According to rev-vdW-DF2, CH3 adsorbed on Rh(111) precovered with 11.9 F per nm² (1.01 nm² cell) has a closest C(ads)–Rh(surf) contact of 2.10 Å and an intra-adsorbate C–H bond length of 1.10 Å.